Simulation summary

harmonic transition-state theory on RPBE//rev-vdW-DF2 gives the surface reaction HCHO* → CH2* + O* over Rh(111) in the presence of 1.9 adsorbed acac groups per nm² (1.57 nm² cell, acac: acetylacetonate) (remark: any barrier to entering the layer is left out) a decadic logarithm of the reactive sticking coefficient at 300 °C in the absence of blocking by the layer of -12.5.
harmonic transition-state theory on r²SCAN+rVV10//rev-vdW-DF2 gives the reaction Ru(EtCp)2* → Ru(EtCp)* + (EtCp)* on Ru(0001) precovered with 3.8 CO per nm² (1.59 nm² cell) (remark: the same calculation in rev-vdW-DF2 missed its lab check on clean surfaces' barriers; any barrier to entering the layer is left out; the saddle is mainly another motion than the bond's breaking; may be too fast, as any rise to the separated fragments isn't counted) a decadic logarithm of the reactive sticking coefficient at 300 °C in the absence of blocking by the layer of 0.0.